crystal; space group; system; theory; remark; result
HfZrO4; Pc; La on Zr's site next to La on Zr's site, polar orthorhombic phase, Hf and Zr in alternate (001) planes, charge -1, spin 1/2, about C1 symmetry, nucleus: La with 8 O at 2.23 to 2.97 Å, part of the defect, 5.79 Å from the atom with the most spin; DD-PBE0 on HSE06 geometries; this charge is never the stable one; net spin within the atom's Voronoi cell 0.000 electrons
corundum (Al₂O₃); -; manganese atom occupying an aluminum lattice site, charge +1, spin 3/2, about C3 symmetry, nucleus: Mn with 6 O at 1.87 to 1.92 Å, part of the defect and with the most spin; HSE06 hybrid DFT; -; "net spin within the atom's Voronoi cell 2.945 electrons; s-orbital spin population in the atom's PAW sphere 0.016 electrons; p-projected spin magnetization within the atom's PAW sphere 0.033 electrons; atomic d spin population ρd (PAW sphere) 2.907 electrons"